Computed values

r²SCAN+rVV10 gives a surface Si atom (bonded to 3 O, and to O of the adsorbate; 2.4 Å below the adsorbate-free surface's top heavy atom) beside reacted O3 (turned into ClO3 (with Cl from the slab, on Si)) on α-cristobalite SiO2(101) with 4.9 Cl per nm² (coverage 0.61 per nm²) (remark: other products may be lower) a bond length Si-O of 1.61 Å and a bond length Si-O (to the adsorbate) of 1.66 Å.

r²SCAN+rVV10//rev-vdW-DF2 predicts that AlFI(ads) → AlF(ads) + I(ads) on Al-terminated D023-ZrAl3(110) (remark: the same calculation in rev-vdW-DF2 missed its lab check) has an activation barrier from the adsorbed reactant of 0.17 eV.

HISS predicts that an Os atom occupying a Ti lattice site in rutile titanium dioxide (total magnetization (μB): 3 for q = +1, 2 for q = 0) (remark: depends on the cell's size; from an extrapolated curve; such barriers missed their lab check, and real ones can be far lower) has a classical capture barrier from the configuration-coordinate curves (electron capture at charge +1) of 0.06 eV.

transition-state theory with Eckart tunneling on PW6B95-D3(BJ)//ωB97X-D3(BJ) gives the gas-phase addition MoO2(acac)2 + SiH2Cl2 → MoO(SiH2ClO)(acac)2Cl (acac: acetylacetonate) (remark: not checked against measurements; part of the path wasn't followed, so the barrier may be higher; may be far slower at low pressure) a log10 of the rate constant in cm³ molecule⁻¹ s⁻¹ (100 °C, high-pressure limit) of -22.6, a log10 of the rate constant in cm³ molecule⁻¹ s⁻¹ (200 °C, high-pressure limit) of -21.3, a log10 of the rate constant in cm³ molecule⁻¹ s⁻¹ (300 °C, high-pressure limit) of -20.4 and a log10 of the rate constant in cm³ molecule⁻¹ s⁻¹ (400 °C, high-pressure limit) of -19.7.

r²SCAN on r²SCAN+rVV10 geometries gives an Al atom (bonded to 3 H and N) of intact adsorbed AlH3(NMe3) on Ir(111), with a quarter layer of O in fcc hollows (2×2) (coverage 0.98 per nm²) (remark: at best metastable, as a reacted form is lower) a Bader charge of Al (ground state) of 2.20 e, a Bader charge of Al (with the core hole, counting its charge) of 2.13 e and an adsorbate's gain of Bader electrons with the core hole (which overstates the charge transfer) of 0.31.

r²SCAN with semicore states gives a Zn atom (bonded to 4 O at 1.85 to 2.03 Å) in amorphous In-Zn-O with In:Zn = 1:1 (quenched sample no. 7, free of defects) (remark: such values missed their lab check; a learned potential made the glass) a quadrupole coupling C_Q of ⁶⁷Zn of -25.1 MHz.

LC-ωPBE-D3(BJ)/SMD//B3LYP-D4 with no outer waters predicts that the aqueous conversion of [Bi(CH3N5)2(OH)2(H2O)]⁺ (roughly square pyramidal, singlet, ligand bound by 2 ring N, protonated at ring N ×2) to [Bi(CH2N5)(CH3N5)(OH)(H2O)3]⁺ (octahedral, singlet, ligand bound by 2 ring N, protonated at ring N) (balanced by liquid water; ligand, in any protonation state: 5-aminotetrazolate) (remark: not checked against measurements) has a standard Gibbs energy change at 25 °C of 17.1 kJ/mol.

harmonic transition-state theory on r²SCAN+rVV10//rev-vdW-DF2 predicts that the elementary step Mo(NH)I* → Mo(HI)N* on β-Mo2N(001) with Mo/N termination (remark: the same calculation in rev-vdW-DF2 missed its lab check on barriers; the program warned about an electronic state; a lower path, on which other bonds change too, may exist) has a log10 of the forward rate constant in s⁻¹ (200 °C) of -20.5, a log10 of the forward rate constant in s⁻¹ (300 °C) of -14.6 and a log10 of the forward rate constant in s⁻¹ (400 °C) of -10.5.

DFT (r2SCAN) predicts that an O atom (bonded to 2 Ga and 2 Zn; 3.67 Å from the defect) at interstitial H (charge -1; as a hydroxyl; nearest metals Ga at 2.5 Å, Zn at 2.5 Å, In at 3.0 Å, In at 3.0 Å and Ga at 3.0 Å) in In-Ga-Zn oxide (amorphous, 1:3:6 metal atomic ratio) (remark: not checked against measurements; a learned potential made the glass; it may ionize in a larger cell; metals trap two of the electrons, and in HSE06 such forms are almost never as stable as charge +1; without the cell's charged background, about 0.2 eV higher per unit of positive charge; with the core hole its sign may differ) has an initial-state O 1s binding-energy shift (relative to its element's mean in the defect-free film) of 0.83 eV and an initial-state O 1s binding-energy shift (relative to the same atom without the defect) of -0.32 eV.

hybrid DFT (HSE06) predicts that a F atom occupying an O lattice site next to an O vacancy in argutite (germania) (charge 0, spin 1/2, about C2v symmetry, nucleus: F with 1 Ge at 1.82 Å, part of the defect, 2.18 Å from the atom with the most spin) (remark: in a test radical the isotropic part was over 25% off the all-electron value) has a principal ¹⁹F hyperfine value (smallest in size) of -79.8 MHz, a principal ¹⁹F hyperfine value (middle in size) of -82.0 MHz, a principal ¹⁹F hyperfine value (largest in size) of 91.9 MHz and a core-polarization part of the isotropic ¹⁹F hyperfine coupling of -39.0 MHz.

r²SCAN on HSE06 geometries predicts that C on N's site next to Si on N's site in beta-Si3N4 [P63/m] (charge -1, spin 1/2, on the N site with 3 Si at a mean 1.73 Å and the N site with 3 Si at a mean 1.73 Å, about C1 symmetry, nucleus: Si with 1 C at 1.95 Å and 3 Si at 2.11 to 2.19 Å, part of the defect, 2.11 Å from the atom with the most spin) (remark: this charge is never the stable one; the isotropic part lacks core polarization) has an isotropic ²⁹Si hyperfine coupling a of -36.1 MHz and an axial ²⁹Si hyperfine coupling b (A∥ = a + 2b) of -9.12 MHz.

TASK gives V_O with added N near the a-HfO2/a-SiO2 interface (1.2 Å into the a-HfO2 from interface 1) (remark: one site in one model; includes a wider rearrangement of the stack; the same calculation in HSE06 missed its lab check) a transition level above valence band of amorphous HfO2 (+2/-1) of 1.40 eV.

r²SCAN-D4/SMD//B3LYP-D4 predicts that F⁻ attack on a ScF2(H2O)-OSc(OH)2(H2O) cluster representing Sc2O3 with Sc–O bond rupture in aqueous medium (explicit solvation by 3 further H2O, 1 mol dm⁻³ etchant, mechanism in which the metal first coordinates the new ligand) (remark: this method missed its lab check; the change with temperature is unreliable; the metal has fewer neighbors than in many solids, so may react far more easily than its film; the metal may hold too few waters; ωB97M-V's barriers on metals are below measured ones; forms with a further bridge, which can be much lower, were left out) has a log10 of the Eyring rate per bond in s⁻¹ (80 °C, 1 mol/L of etchant) of 6.2.

rev-vdW-DF2 with HSE06 band edges gives Pt on Ge's site in Ge4SeS3 [P-1] (an ordered alloy, on the 2i site with 2 S + 1 Se neighbours at a mean 2.48 Å, with the pure elements as reservoirs) (remark: not checked against measurements) a formation energy with Fermi level in mid gap of 0.90 eV and a most stable charge with Fermi level in mid gap of -2 e.

hybrid DFT (HSE06) gives the Cl_O defect in a-In-Zn-O (In/Zn = 2/1) (mean over sites, Fermi level at the conduction band minimum, against ½Cl2 and ½O2) (remark: a learned potential made the glass; not checked against measurements; some sites trap no further electrons) a formation energy (charge +1) of 0.87 eV.

DFT (PBEsol) gives antimony segregated at the Mo(001)∥TiN(001) coincidence interface (1 solute per 0.79 nm², 8:9 surface unit cell match, twist angle 45°, TiN strain -0.7% and -0.7%) (remark: the same calculation in r2SCAN missed its lab check; an idealized interface, with no sites tried inside the TiN) a Rice-Wang change in the work of separation per solute atom (negative if embrittling) (solute on the Mo fracture surface) of -2.12 eV.

rev-vdW-DF2 predicts that the surface reaction MoO2Br2(ad) → MoO2Br(ad) + Br(ad) on the Si termination of tetragonal MoSi2(112) in the presence of preadsorbed Si (16.9 atoms per nm²) (supercell area of 1.24 nm²) (remark: the layer has a lower arrangement that the search missed; the surface itself rearranges; counts from the reactant's rearranged layer; the top may be too high, as its layer is in a higher form than the reactant's) has a Mo-Br distance in the transition state (breaking bond) of 3.33 Å, a magnitude of the transition state's imaginary frequency (rigid slab) of 16 cm-1, a net Bader charge on the adsorbate in the transition state of -1.51 e and a zero-point correction to the forward barrier of -0.01 eV.

optB86b-vdW on r²SCAN geometries gives Cd impurity in tungsten carbide (WC) [P-6m2, no. 187] (rich limits from the elemental reference phases or the onset of spontaneous vacancy formation, neglecting secondary compound phases) (remark: not checked against measurements) an equilibrium activation energy of diffusion as an interstitial, from its most stable site (W-rich) of 9.66 eV and an equilibrium activation energy of diffusion as an interstitial, from its most stable site (C-rich) of 10.15 eV.

r²SCAN+rVV10 with HSE06 band edges predicts that a Sn atom occupying a Mo lattice site in 2H-molybdenum ditelluride has a highest stable charge of 1 e.

HISS predicts that interstitial N in bixbyite In2O3 [Ia-3] (net spin 1 μB at charge +4 and 0 μB at charge +3, in a metastable form at charge +3) (remark: the same atoms are lower as another defect; such values missed their lab check) has a relaxation energy (charge +4, from the geometry of charge +3) of 1.73 eV, a Huang Rhys factor (charge +4, from the geometry of charge +3) of 50, an effective phonon energy (charge +4, along the +4/+3 configuration coordinate) of 32 meV, a relaxation energy (charge +3, from the geometry of charge +4) of 2.03 eV, a Huang Rhys factor (charge +3, from the geometry of charge +4) of 47 and an effective phonon energy (charge +3, along the +4/+3 configuration coordinate) of 41 meV.

LAK on r²SCAN geometries predicts that an In atom (bonded to 4 O; 3.68 Å from the defect) at an O vacancy holding two H (charge +2; as one H on metal and a hydroxyl; the missing O was bonded to 1 In and 3 Zn; nearest metals Zn at 1.7 Å, In at 1.9 Å, Zn at 2.2 Å, Zn at 2.7 Å and In at 3.3 Å) in amorphous In-Zn-O with In:Zn = 1:2 (remark: such values missed their lab check, which had only other elements; a learned potential made the glass; the sign means little, as η is near 1) has a quadrupole coupling C_Q of ¹¹⁵In of 179 MHz.

r²SCAN+rVV10//rev-vdW-DF2 gives SiH3OCH(CH3)2 on Si/Ti-terminated Ti5Si3(0001) (remark: the same calculation in rev-vdW-DF2 missed its lab check; run without spin, with rev-vdW-DF2's change with spin added; the program warned about an electronic state) an adsorption energy (negative if bound) of -3.16 eV and a formation energy (against CH4(g), H2O(g), SiH4(g) and H2(g)) of -1.50 eV.

DFT (r2SCAN) gives an O atom occupying a N lattice site next to an Y atom occupying an Al lattice site in 2H-aluminum nitride (defect charge -1, near-Cs geometry, strictly C1) a mean distance from O to 2 Al neighbours (for the defect's O) of 1.767 Å and a net spin moment of 0 μB.

HSE06 on r²SCAN geometries predicts that an O atom (bonded to 1 In and 2 Ga; 2.61 Å from the defect) at interstitial H (charge -1; as H on metal; nearest metals In at 1.8 Å, Ga at 2.5 Å, Ga at 2.7 Å, Ga at 2.9 Å and Ga at 3.0 Å) in amorphous In-Ga-O with In:Ga = 1:5 (remark: such values missed their lab check; a learned potential made the glass; usually not the lowest form at this charge) has a quadrupole coupling C_Q of ¹⁷O of 5.96 MHz.

BEEF-vdW on rev-vdW-DF2 geometries gives an ordered monolayer of the amine C4H11N (R-NH2 → RNH2*, R = butyl) on bare Re(0001) substrate (packing density 3.81 molecules/nm², 1 per supercell) (remark: this kind of calculation missed its lab check; such changes were mostly too negative) a change in work function on coating of -2.63 eV.

PBEsol on HSE06 geometries gives a Ge substitutional next to a single vacancy in cubic diamond (carbon) (charge -1, spin 1/2, about C2h symmetry, nucleus: C with 4 C at 1.54 to 1.56 Å, 2.46 Å from the atom with the most spin, mean of 4 alike) (remark: not a gapped ground state in this method) an isotropic ¹³C hyperfine coupling a of 6.94 MHz, an axial ¹³C hyperfine coupling b (A∥ = a + 2b) of 1.49 MHz and a net spin on the atom (in its Voronoi cell) of 0.011 electrons.

harmonic transition-state theory on r²SCAN+rVV10//rev-vdW-DF2 predicts that the reaction Rh(EtCp)(chd)* → Rh(cyclo[CH2CHCHCHCHCH])(EtCp)* + H* on Rh(211) precovered with 7.9 O per nm² (1.78 nm² cell, chd: 1,3-cyclohexadiene) (remark: the same calculation in rev-vdW-DF2 missed its lab check on clean surfaces' barriers; the layer rearranges into a higher form than its reference, and a lower one may exist; the slab's lower magnetic state isn't used; may be too fast, as any rise to the separated fragments isn't counted) has a log10 of the reaction probability per collision from the gas (300 °C, if the layer doesn't block it) of 0.0.

DFT (r2SCAN) predicts that interstitial B in BN [F-43m] (net spin 1 μB at charge +2 and 0 μB at charge +1) (remark: one charge is never the lowest (negative U); one vibration describes it poorly; such barriers missed their lab check, and real ones can be far lower) has a classical capture barrier from the configuration-coordinate curves (hole capture at charge +1) of 0.12 eV.

HSE06 on r²SCAN geometries predicts that an H atom (neighbours Ga at 1.59 Å (which has 4 O); nearest O at 2.40 and 2.53 Å) at interstitial H (charge -1; as H on metal; nearest metals Ga at 1.6 Å, Ga at 2.5 Å, Zn at 2.6 Å, Ga at 2.9 Å and Ga at 3.1 Å) in amorphous Ga-Zn-O with Ga:Zn = 2:1 (remark: such values missed their lab check, which had only other elements; a learned potential made the glass; usually not the lowest form at this charge) has a quadrupole coupling C_Q of ²H of 0.065 MHz and a field-gradient asymmetry η of 0.08.

hybrid DFT (HSE06) predicts that N on O's site next to Ta on Hf's site in monoclinic HfO2 [P21/c] (charge -1, spin 1/2, on the O site with 4 Hf at a mean 2.20 Å, about C1 symmetry, nucleus: O with 3 Hf at 2.14 to 2.22 Å and 1 Ta at 2.18 Å, 2.18 Å from the atom with the most spin) has a principal ¹⁷O hyperfine value (smallest in size) of 4.51 MHz, a principal ¹⁷O hyperfine value (middle in size) of 7.37 MHz, a principal ¹⁷O hyperfine value (largest in size) of -9.83 MHz and a core-polarization part of the isotropic ¹⁷O hyperfine coupling of 2.33 MHz.

DFT (r2SCAN) predicts that interstitially incorporated V in amorphous W64B20N16 (initially placed in the largest voids and relaxed, averaged over sites) (remark: not checked against measurements; a learned potential made the glass) has a solution energy (against bulk V) of -0.49 eV.

DFT (r2SCAN) predicts that Sn diffusing by the vacancy mechanism in OsAl [Pm-3m, no. 221] (substitutional on the Os site, paired with V_Os) (remark: this method missed its lab check; an upper bound) has an activation energy of diffusion at a fixed vacancy concentration of 2.86 eV.